Calculated properties

Task: estimate the DFT-PBEsol result for BaAl₂SnO₆ in #123.
Answer: density of states within about 0.2 eV of the Fermi level 0.240 states/eV per atom

Task: estimate the LAK result for WNbCo₆ in #187 (20 GPa).
Answer: density of states within about 0.2 eV of the Fermi level 0.822 states/eV per atom

Q: What does DFT-r2SCAN give for NaAs₂ in #227 (remark: doubtful)?
A: The density of states within about 0.2 eV of the Fermi level is 0.250 states/eV per atom.

Q: What does AM05 give for SbTe in #225 (rock-salt (B1) input geometry)?
A: The density of states within about 0.2 eV of the Fermi level is 0.658 states/eV per atom.

Q: What does DFT-r2SCAN give for Pb5Si3C2 in Cm?
A: The density of states within about 0.2 eV of the Fermi level is 0.351 states/eV per atom.

Task: estimate the DFT-r2SCAN result for PtPdSn₂ in #164.
Answer: density of states within about 0.2 eV of the Fermi level 0.408 states/eV per atom and mean Fermi velocity 9.067 10⁵ m/s

Q: What does r2SCAN+D3(BJ) give for RbC₈ (rubidium graphite) in #191 (-1.5% isotropic strain within the (0001) plane) (remark: doubtful)?
A: The density of states within about 0.2 eV of the Fermi level is 0.223 states/eV per atom.

Q: What does rev-vdW-DF2 give for Ge₂SbGaTe₅ in #156 (-0.75% isotropic strain within the (0001) plane)?
A: The density of states within about 0.2 eV of the Fermi level is 0.324 states/eV per atom.

Q: What does PBE+D3(BJ) give for ZrCl₃ (zirconium trichloride) in #193 (-2.4% isotropic strain within the (101̄0) plane) (remark: doubtful: the average over energy may be far from the value at the Fermi level itself, and can even change the other way)?
A: The density of states within about 0.2 eV of the Fermi level is 0.367 states/eV per atom.

Task: estimate the AM05 result for Ge₃C in #11.
Answer: density of states within about 0.2 eV of the Fermi level 0.165 states/eV per atom

Task: estimate the WC result for La₂FeAlO₆ in #225.
Answer: density of states within about 0.2 eV of the Fermi level 0.631 states/eV per atom, spin polarisation near the Fermi level -14.51 % and largest spin moment on one atom 3.199 μB

Q: What does r2SCAN+D3(BJ) give for BaMgBi₂Sb₂ in #8?
A: The density of states within about 0.2 eV of the Fermi level is 0.374 states/eV per atom.

Task: estimate the DFT-PBEsol result for ThGa in Cmcm (on the lattice of ThAl).
Answer: density of states within about 0.2 eV of the Fermi level 0.938 states/eV per atom, mean Fermi velocity 3.586 10⁵ m/s, shear modulus (Hill average) 42.08 GPa, Young's modulus (Hill average) 105.4 GPa, Poisson's ratio (Hill average) 0.253 and longitudinal speed of sound in a polycrystal 3.621 km/s

Task: estimate the DFT (LDA) result for Au4AgIn2Sn in Pmm2.
Answer: density of states within about 0.2 eV of the Fermi level 0.320 states/eV per atom

Task: estimate the PW91 result for TaSi3C2Ge2 in Pm (+1.6% uniaxial strain along [100]).
Answer: density of states within about 0.2 eV of the Fermi level 0.176 states/eV per atom

Q: What does PBE+D3(BJ) give for MgCuO₂ in #187?
A: The density of states within about 0.2 eV of the Fermi level is 0.462 states/eV per atom and the mean Fermi velocity is 2.877 10⁵ m/s.

Task: estimate the DFT-PBE result for Zr₂VRu₃Si₃ in #38 (+2.4% biaxial strain in (001), no Poisson relaxation).
Answer: density of states within about 0.2 eV of the Fermi level 0.670 states/eV per atom, spin polarisation near the Fermi level 26.54 %, largest spin moment on one atom 1.074 μB, energy relative to the unstrained cell 22.79 meV/atom and mean in-plane stress, positive in tension 9.394 GPa

Q: What does DFT-PBE give for fcc copper?
A: The density of states within about 0.2 eV of the Fermi level is 0.306 states/eV per atom, the mean Fermi velocity is 10.88 10⁵ m/s, the shear modulus (Hill average) is 49.45 GPa, the Young's modulus (Hill average) is 132.5 GPa, the elastic constant C11 is 171.9 GPa and the elastic constant C12 is 120.7 GPa.
Measurements on it find a shear modulus of 45 GPa (approximate), a Young's modulus of 123 GPa (approximate value), a C11 of 168.3 GPa (single crystal, 298 K) and a C12 of 123 GPa (fcc, single crystal, 298 K).

Q: What does revTPSS give for Fe₂Ni₃ in #164?
A: The density of states within about 0.2 eV of the Fermi level is 1.083 states/eV per atom, the spin polarisation near the Fermi level is -69.33 % and the largest spin moment on one atom is 2.585 μB.

Task: estimate the DFT (LDA) result for Sc2CO in R-3m (+0.8% biaxial strain in the (0001) plane).
Answer: density of states within about 0.2 eV of the Fermi level 0.077 states/eV per atom

Task: estimate the vdW-DF-cx result for FePtPdNi in #160 (+2% isotropic strain within the (101̄0) plane).
Answer: density of states within about 0.2 eV of the Fermi level 0.999 states/eV per atom, mean Fermi velocity 3.465 10⁵ m/s, spin polarisation near the Fermi level -49.85 % and largest spin moment on one atom 2.834 μB

Task: estimate the DFT-PBEsol result for Zr₃Ag in #221.
Answer: density of states within about 0.2 eV of the Fermi level 1.303 states/eV per atom and mean Fermi velocity 2.850 10⁵ m/s

Task: estimate the rev-vdW-DF2 result for Mo₂Zr₂TiN₅ in #166 (remark: doubtful: the k-mesh, or the interpolation on it, may be too coarse).
Answer: density of states within about 0.2 eV of the Fermi level 0.511 states/eV per atom

Q: What does DFT (LDA) give for 1T-tantalum(IV) sulfide (under uniaxial strain of +0.5% in the [11̄00] direction)?
A: The density of states within about 0.2 eV of the Fermi level is 0.480 states/eV per atom, the mean Fermi velocity is 5.473 10⁵ m/s, the energy relative to the unstrained cell is 0.312 meV/atom and the uniaxial stress, positive in tension is 0.916 GPa.